Computed values

- ErCu3O2(SeO3)2Cl [Pmmn]: r²SCAN Er RMS displacement per axis at 0 K 0.032 Å, Cu RMS displacement per axis at 0 K 0.045 Å, Se RMS displacement per axis at 0 K 0.037 Å, Cl RMS displacement per axis at 0 K 0.077 Å, O RMS displacement per axis at 0 K 0.059 Å
- YCoTeO$_6$ [P-31c, no. 163]: HSE06 optical dielectric constant 4.03, refractive index n 2.01, birefringence magnitude 0.187, R (below E$_g$) 0.112, electronic polarizability 12.8 Å³ per formula unit